DFT results

ordered In0.5Ga0.5Bi [No. 122]; PBEsol; electronic DOS in a window of about ±0.2 eV centered on the Fermi energy 0.093 states/eV per atom; shear modulus (VRH average) 16.79 GPa; isotropic Young's modulus in the Voigt–Reuss–Hill (VRH) scheme 44.01 GPa; C11 54.01 GPa; C12 31.20 GPa; C13 31.10 GPa
BiCdSb [No. 156]; HSE06; electronic DOS in a window of about ±0.2 eV centered on the Fermi energy 0.404 states/eV per atom
PtRh2 [No. 139]; HSE12; electronic DOS in a window of about ±0.2 eV centered on the Fermi energy 0.901 states/eV per atom; ⟨vF⟩ 6.222 10⁵ m/s
Fe2Ni3Cu [P4/mmm], (110) surface, 7.0 Å film; N12; electronic DOS in a window of about ±0.2 eV centered on the Fermi energy 1.042 states/eV per atom; spin polarisation near the Fermi level -70.90 %; largest atomic spin magnetic moment 2.848 Bohr magnetons
TiMoN [I41md], (110) surface, 4.4 Å film; r2SCAN; electronic DOS in a window of about ±0.2 eV centered on the Fermi energy 0.886 states/eV per atom
Ag5Se [No. 189], (10-10) facet, thickness t = 4.4 Å; LDA; electronic DOS in a window of about ±0.2 eV centered on the Fermi energy 0.393 states/eV per atom
Nb2ZnAl3 [P63/mmc], (10-10) surface, 13.3 Å film; MS1; electronic DOS in a window of about ±0.2 eV centered on the Fermi energy 0.482 states/eV per atom
In3AuBa [No. 107], (100) facet, thickness t = 4.7 Å; r²SCAN+D3(BJ); electronic DOS in a window of about ±0.2 eV centered on the Fermi energy 0.763 states/eV per atom
LaYAgAl [F-43m], (110) surface, 10.4 Å film; r2SCAN; electronic DOS in a window of about ±0.2 eV centered on the Fermi energy 0.855 states/eV per atom
Ta4HfC5 [No. 87]; HSE06; electronic DOS in a window of about ±0.2 eV centered on the Fermi energy 0.240 states/eV per atom
In2Pt [No. 140], (101) facet, thickness t = 4.2 Å; r2SCAN; electronic DOS in a window of about ±0.2 eV centered on the Fermi energy 0.606 states/eV per atom
RuY3Ba [No. 194], (10-10) facet, thickness t = 20.2 Å; PBEsol; electronic DOS in a window of about ±0.2 eV centered on the Fermi energy 1.092 states/eV per atom
RuMgO4, slab cut parallel to the (001) plane, ca. 10 Å thick, in the ordered crystal's own setting; r2SCAN (remark: doubtful: the cells may be in different spin or electronic states, so their differences needn't come from the stated change); electronic DOS in a window of about ±0.2 eV centered on the Fermi energy 0.591 states/eV per atom
Al2Cu3NiHf2 [No. 156], (11-20) facet, thickness t = 6.2 Å; PBEsol; electronic DOS in a window of about ±0.2 eV centered on the Fermi energy 0.695 states/eV per atom
RuGeSi [P4/nmm]; rev-vdW-DF2; electronic DOS in a window of about ±0.2 eV centered on the Fermi energy 0.283 states/eV per atom
CrV7 [No. 139], (100) facet, thickness t = 10.4 Å; r²SCAN+rVV10; electronic DOS in a window of about ±0.2 eV centered on the Fermi energy 1.460 states/eV per atom